1. Cu₂SnTe₃ (101) on a tetragonal HfO₂ (101) substrate, lattice match 2: r²SCAN+rVV10 with HSE06 band edges (remark: this method failed a lab check: a barrier's change between two metals on one substrate) n-SBH 2.28 eV, p-SBH 4.02 eV
2. LaS (100) on a BaMg₂Sb₂ (0001) substrate: r²SCAN+rVV10 with HSE06 band edges (remark: this method failed a lab check: a barrier's change between two metals on one substrate) n-SBH 0.112 eV, p-SBH 1.05 eV
3. Fm-3m Ag(110) on I222 Ag2BaSnS4(100): r²SCAN+rVV10 with HSE06 band edges (remark: this method failed a lab check: a barrier's change between two metals on one substrate) n-SBH 1.10 eV, p-SBH 0.217 eV
4. Ni (111) coating on Zr-terminated SrZrO₃ (101): r²SCAN+rVV10 with HSE06 band edges n-SBH 2.37 eV
5. Pd₄Se (001) on a Bi₂Ti₄O₁₁ (100) substrate: r²SCAN+rVV10 with HSE06 band edges (remark: this method failed a lab check: a barrier's change between two metals on one substrate) n-SBH 0.812 eV, p-SBH 2.75 eV
6. Au (110) on an AlGaAs₂ (100) [zincblende (110)] substrate: r²SCAN+rVV10 with HSE06 band edges (remark: this method failed a lab check: a barrier's change between two metals on one substrate) n-SBH 1.12 eV, p-SBH 0.630 eV
7. AlAs (001) contacted by ErSi: r²SCAN with HSE06 band edges (remark: this method failed a lab check: a barrier's change between two contacts on one III–V crystal; this method failed a lab check: a barrier's change between two nitrides or other such compounds on Si or Ge; 4f levels left out) n-SBH 0.0841 eV, p-SBH 1.91 eV
8. ZnS (110) contacted by Y: r²SCAN with HSE06 band edges (remark: this method failed a lab check: a barrier's change between two contacts on one III–V crystal; this method failed a lab check: a barrier's change between two nitrides or other such compounds on Si or Ge) n-SBH 1.10 eV, p-SBH 2.26 eV
9. 1L WSSe (Se side down) on a Co (0001) electrode: r²SCAN+rVV10 with HSE06 band edges (remark: this method failed a lab check: a barrier's change between two contacts, against spectra) n-SBH 0.881 eV, p-SBH 1.05 eV
10. CuAu(101) on Ta2O5(100) (B-type pentoxide structure): r²SCAN+rVV10 with HSE06 band edges n-SBH 0.610 eV
11. InAlP₂ (110) contacted by Li: r²SCAN with HSE06 band edges (remark: this method failed a lab check: a barrier's change between two contacts on one III–V crystal; this method failed a lab check: a barrier's change between two nitrides or other such compounds on Si or Ge) n-SBH 0.104 eV, p-SBH 2.13 eV
12. tetragonal MoO₂ (100) on a cubic GeTe (111) substrate: r²SCAN+rVV10 with HSE06 band edges (remark: this method failed a lab check: a barrier's change between two metals on one substrate) n-SBH 0.532 eV, p-SBH -0.251 eV